La₂U₂Se₉ (space group Pmma); r2SCAN+rVV10; La 5d electron count per atom (filled states): 1.8; La 4f electron count per atom (filled states): 0.2; occupied La 4f band center relative to the Fermi level: -1.86 eV; U 6d electron count per atom (filled states): 2.5; U 5f electron count per atom (filled states): 2.8; occupied U 5f band center relative to the Fermi level: -0.95 eV
MgRuGa₂ (space group Cmcm); r2SCAN; Ru 4d electron count per atom (filled states): 7.7; occupied Ru 4d band center relative to the Fermi level: -1.97 eV; Ga 4s electron count per atom (filled states): 1.2; occupied Ga 4s band center relative to the Fermi level: -6.23 eV; Ga 4p electron count per atom (filled states): 2.3; occupied Ga 4p band center relative to the Fermi level: -3.28 eV
Y6Sn2TeSe3 (space group C2/m); r2SCAN+rVV10; Y 4d electron count per atom (filled states): 2.1; occupied Y 4d band center relative to the Fermi level: -3.12 eV; Sn 5s electron count per atom (filled states): 1.3; occupied Sn 5s band center relative to the Fermi level: -7.47 eV; Sn 5p electron count per atom (filled states): 3.2; occupied Sn 5p band center relative to the Fermi level: -1.81 eV
AgBr₂Cl₆ (space group C2/c); r2SCAN+rVV10; Ag 4d electron count per atom (filled states): 9.5; barycentre of the filled part of the Ag 4d band referenced to the valence band edge E_v: -3.39 eV; Br 4p electron count per atom (filled states): 4.8; barycentre of the filled part of the Br 4p band referenced to the valence band edge E_v: -2.35 eV; Cl 3p electron count per atom (filled states): 5.2; barycentre of the filled part of the Cl 3p band referenced to the valence band edge E_v: -2.66 eV
Na3As-type Rb₃Sb; r2SCAN+rVV10; Rb 4p electron count per atom (filled states): 6.0; barycentre of the filled part of the Rb 4p band referenced to the valence band edge E_v: -12.27 eV; Sb 5s electron count per atom (filled states): 1.8; barycentre of the filled part of the Sb 5s band referenced to the valence band edge E_v: -7.24 eV; Sb 5p electron count per atom (filled states): 4.7; barycentre of the filled part of the Sb 5p band referenced to the valence band edge E_v: -0.37 eV
Rb₂CeU₃O₁₂ (space group R3̄m); r2SCAN; Rb 4p electron count per atom (filled states): 6.0; barycentre of the filled part of the Rb 4p band referenced to the valence band edge E_v: -9.54 eV; Ce 5d electron count per atom (filled states): 1.3; barycentre of the filled part of the Ce 5d band referenced to the valence band edge E_v: -2.71 eV; Ce 4f electron count per atom (filled states): 0.9; barycentre of the filled part of the Ce 4f band referenced to the valence band edge E_v: -1.26 eV
TlYSiS4 (space group P212121); r2SCAN+rVV10; Tl 6s electron count per atom (filled states): 1.9; barycentre of the filled part of the Tl 6s band referenced to the valence band edge E_v: -3.62 eV; Tl 6p electron count per atom (filled states): 0.8; Y 4d electron count per atom (filled states): 1.7; Si 3p electron count per atom (filled states): 2.2; S 3p electron count per atom (filled states): 4.7
RbInAl₂Cl₈ (space group R3̄); r2SCAN+rVV10; Cl 3p electron count per atom (filled states): 5.5; barycentre of the filled part of the Cl 3p band referenced to the valence band edge E_v: -2.26 eV
NH₄YbP₂O₇ (space group P2₁/c); r2SCAN; N 2p electron count per atom (filled states): 4.2; barycentre of the filled part of the N 2p band referenced to the valence band edge E_v: -7.47 eV; H 1s electron count per atom (filled states): 0.4; barycentre of the filled part of the H 1s band referenced to the valence band edge E_v: -7.54 eV; Yb 5d electron count per atom (filled states): 1.1; barycentre of the filled part of the Yb 5d band referenced to the valence band edge E_v: -3.73 eV
ordered In₀.₅Ga₁.₅O₃ (space group P1̄); r2SCAN; In 5s electron count per atom (filled states): 0.5; barycentre of the filled part of the In 5s band referenced to the valence band edge E_v: -4.69 eV; In 5p electron count per atom (filled states): 0.7; barycentre of the filled part of the In 5p band referenced to the valence band edge E_v: -2.94 eV; Ga 4s electron count per atom (filled states): 0.5; barycentre of the filled part of the Ga 4s band referenced to the valence band edge E_v: -5.50 eV
C₇H₅N₃O (space group P2₁/c); r2SCAN+rVV10; N 2p electron count per atom (filled states): 3.4; barycentre of the filled part of the N 2p band referenced to the valence band edge E_v: -3.66 eV
CuAu₅Ge (space group C2/c); r2SCAN; Cu 3d electron count per atom (filled states): 9.8; occupied Cu 3d band center relative to the Fermi level: -2.91 eV; Au 5d electron count per atom (filled states): 9.7; occupied Au 5d band center relative to the Fermi level: -4.48 eV; Ge 4s electron count per atom (filled states): 1.6; occupied Ge 4s band center relative to the Fermi level: -9.15 eV
La₃YNi₄ (space group Pmm2); r2SCAN; Ni 3d electron count per atom (filled states): 8.9; occupied Ni 3d band center relative to the Fermi level: -1.81 eV
Nb5Fe4P4 (space group I4/m); r2SCAN; Nb 4d electron count per atom (filled states): 4.4; occupied Nb 4d band center relative to the Fermi level: -3.06 eV; Fe 3d electron count per atom (filled states): 6.8; occupied Fe 3d band center relative to the Fermi level: -2.81 eV; P 3p electron count per atom (filled states): 3.6; occupied P 3p band center relative to the Fermi level: -5.48 eV
Ba2PtCu3Sb4 (space group P-4m2); r2SCAN; Ba 5p electron count per atom (filled states): 6.0; occupied Ba 5p band center relative to the Fermi level: -13.59 eV; Pt 5d electron count per atom (filled states): 9.2; occupied Pt 5d band center relative to the Fermi level: -3.16 eV; Cu 3d electron count per atom (filled states): 9.8; occupied Cu 3d band center relative to the Fermi level: -3.12 eV
Zr₆MnGe₂ (space group P6̄2m); r2SCAN; Zr 4d electron count per atom (filled states): 3.1; occupied Zr 4d band center relative to the Fermi level: -1.55 eV; Mn 3d electron count per atom (filled states): 5.7; occupied Mn 3d band center relative to the Fermi level: -2.39 eV; Ge 4s electron count per atom (filled states): 1.4; occupied Ge 4s band center relative to the Fermi level: -8.70 eV
LaY3Al8 (space group P3m1); r2SCAN; La 5d electron count per atom (filled states): 2.5; occupied La 5d band center relative to the Fermi level: -2.00 eV; La 4f electron count per atom (filled states): 0.2; occupied La 4f band center relative to the Fermi level: -1.31 eV; Y 4d electron count per atom (filled states): 2.2; occupied Y 4d band center relative to the Fermi level: -1.81 eV
C12H5CrF10O2P (space group P-1); r2SCAN+rVV10; Cr 3d electron count per atom (filled states): 5.3; barycentre of the filled part of the Cr 3d band referenced to the valence band edge E_v: -1.18 eV; H 1s electron count per atom (filled states): 0.7; barycentre of the filled part of the H 1s band referenced to the valence band edge E_v: -6.85 eV; C 2p electron count per atom (filled states): 2.3; barycentre of the filled part of the C 2p band referenced to the valence band edge E_v: -6.42 eV
C9H12BNO4 (space group P21); r2SCAN+rVV10; O 2p electron count per atom (filled states): 4.8; barycentre of the filled part of the O 2p band referenced to the valence band edge E_v: -3.31 eV; N 2p electron count per atom (filled states): 3.9; barycentre of the filled part of the N 2p band referenced to the valence band edge E_v: -7.13 eV
Na₃NpTi₂S₆ (space group C2/m); r2SCAN; Np 6d electron count per atom (filled states): 2.3; Np 5f electron count per atom (filled states): 4.1; occupied Np 5f band center relative to the Fermi level: -1.30 eV; Ti 3d electron count per atom (filled states): 2.6; occupied Ti 3d band center relative to the Fermi level: -2.67 eV; S 3p electron count per atom (filled states): 4.8
Mg₃PdAg₂ (space group P4/mmm); r2SCAN; Pd 4d electron count per atom (filled states): 9.7; occupied Pd 4d band center relative to the Fermi level: -3.13 eV; Ag 4d electron count per atom (filled states): 9.9; occupied Ag 4d band center relative to the Fermi level: -5.36 eV
V₁₂Au₃Al (space group Pmmm); r2SCAN; V 3d electron count per atom (filled states): 4.0; occupied V 3d band center relative to the Fermi level: -1.47 eV; Au 5d electron count per atom (filled states): 9.4; occupied Au 5d band center relative to the Fermi level: -5.94 eV; Al 3p electron count per atom (filled states): 2.7; occupied Al 3p band center relative to the Fermi level: -2.75 eV
TaRh₂Zn (space group Fm3̄m); r2SCAN; Ta 5d electron count per atom (filled states): 3.9; occupied Ta 5d band center relative to the Fermi level: -3.83 eV; Rh 4d electron count per atom (filled states): 8.4; occupied Rh 4d band center relative to the Fermi level: -3.59 eV; Zn 3d electron count per atom (filled states): 10; occupied Zn 3d band center relative to the Fermi level: -7.75 eV
Rb2Co(SeO4)2·6H2O (space group P21/c); r2SCAN+U; Rb 4p electron count per atom (filled states): 6.0; barycentre of the filled part of the Rb 4p band referenced to the valence band edge E_v: -9.02 eV; Co 3d electron count per atom (filled states): 7.2; barycentre of the filled part of the Co 3d band referenced to the valence band edge E_v: -1.92 eV; H 1s electron count per atom (filled states): 0.4; barycentre of the filled part of the H 1s band referenced to the valence band edge E_v: -7.50 eV
TlInAs₂O₇ (space group P1̄); r2SCAN; O 2p electron count per atom (filled states): 4.9; barycentre of the filled part of the O 2p band referenced to the valence band edge E_v: -2.45 eV
Rh₂Zn₄GeSi (space group P6̄m2); r2SCAN; Rh 4d electron count per atom (filled states): 8.6; occupied Rh 4d band center relative to the Fermi level: -3.29 eV; Zn 3d electron count per atom (filled states): 10; occupied Zn 3d band center relative to the Fermi level: -7.55 eV; Ge 4s electron count per atom (filled states): 1.5; occupied Ge 4s band center relative to the Fermi level: -9.45 eV
Pd₂Ag₂Au₇ (space group Immm); r2SCAN; Pd 4d electron count per atom (filled states): 9.5; occupied Pd 4d band center relative to the Fermi level: -2.14 eV; Ag 4d electron count per atom (filled states): 9.9; occupied Ag 4d band center relative to the Fermi level: -4.45 eV; Au 5d electron count per atom (filled states): 9.8; occupied Au 5d band center relative to the Fermi level: -3.98 eV
Cu₃(AsO₄)₂ (space group P1̄); r2SCAN; Cu 3d electron count per atom (filled states): 9.2; barycentre of the filled part of the Cu 3d band referenced to the valence band edge E_v: -1.92 eV; As 4s electron count per atom (filled states): 0.5; barycentre of the filled part of the As 4s band referenced to the valence band edge E_v: -9.46 eV; As 4p electron count per atom (filled states): 1.2; barycentre of the filled part of the As 4p band referenced to the valence band edge E_v: -5.60 eV
La₂MnO₅ (space group P2₁/c); r2SCAN+U; O 2p electron count per atom (filled states): 4.8; barycentre of the filled part of the O 2p band referenced to the valence band edge E_v: -1.96 eV
Ca₃PdIn₃Si₂ (space group P6̄2m); r2SCAN; Si 3p electron count per atom (filled states): 3.6; occupied Si 3p band center relative to the Fermi level: -2.07 eV
Ce₄CNH₂ (space group P2/m); r2SCAN; Ce 5d electron count per atom (filled states): 2.0; occupied Ce 5d band center relative to the Fermi level: -2.33 eV; Ce 4f electron count per atom (filled states): 1.1; occupied Ce 4f band center relative to the Fermi level: -0.62 eV; C 2p electron count per atom (filled states): 2.9; occupied C 2p band center relative to the Fermi level: -2.03 eV
BaLaAu₂Sn₂ (space group P3̄m1); r2SCAN; Ba 5p electron count per atom (filled states): 6.0; occupied Ba 5p band center relative to the Fermi level: -13.78 eV; La 5d electron count per atom (filled states): 2.1; occupied La 5d band center relative to the Fermi level: -2.47 eV; La 4f electron count per atom (filled states): 0.2; occupied La 4f band center relative to the Fermi level: -1.72 eV